Formula	Symmetry	Functional	Remark	Band gap pressure coefficient [meV/GPa]	Computed dE_g/d ln V [eV]	Computed volume deformation potential of the minimum direct band gap [eV]	Bulk modulus B [GPa]
NdBi2O4Cl	P4/mmm	r2SCAN meta-GGA	4f levels left out	-22.5	1.49	2.55	66.4